First-principles data

the gas-phase reaction InH3 → InH + H2 | transition-state theory on ωB97M(2)//PBE0-D3(BJ) (remark: not checked against measurements) | log10 k_uni (s⁻¹) in the high-pressure limit at 200 °C -11.9 | log10 k_uni (s⁻¹) in the high-pressure limit at 300 °C -7.4 | log10 k_uni (s⁻¹) in the high-pressure limit at 400 °C -4.2
gas-phase reaction SnH3(NCO) → SnH2 + HNCO | transition-state theory on r²SCAN-D4//PBE0-D3(BJ) (remark: not checked against measurements) | log10 k_uni (s⁻¹) in the high-pressure limit at 200 °C -8.1 | log10 k_uni (s⁻¹) in the high-pressure limit at 300 °C -4.3 | log10 k_uni (s⁻¹) in the high-pressure limit at 400 °C -1.7